Simulation summary

[r²SCAN] scandium platinum germanide (Sc5Pt4Ge6) (Immm), (011) slab: adsorption energy of whole CH4 in r2SCAN = -0.20 eV
[r²SCAN] Zr3Pd3Sb4 (I-43d), (110) surface: adsorption energy of whole CH4 in r2SCAN = -0.23 eV
[r²SCAN] ordered CuGaTe0.5S1.5(101) surface (C2): adsorption energy of whole CH4 in r2SCAN = -0.10 eV
[r²SCAN] praseodymium nickel boride (PrNi5B2) (P4/mmm), (100) slab: adsorption energy of whole CH4 in r2SCAN = -0.23 eV
[r²SCAN] PtGeS(100) surface (Pca21): adsorption energy of whole CH4 in r2SCAN = -0.10 eV
[r²SCAN] HfMn2Ga5 (I4/mmm), (114) surface: adsorption energy of whole CH4 in r2SCAN = -0.09 eV
[r²SCAN] Sb3AsTe6 (P21/m), (10-2) surface: adsorption energy of whole CH4 in r2SCAN = -0.06 eV
[r²SCAN] ordered In0.5Ga0.5O(0001) surface (R32): adsorption energy of whole CH4 in r2SCAN = -0.06 eV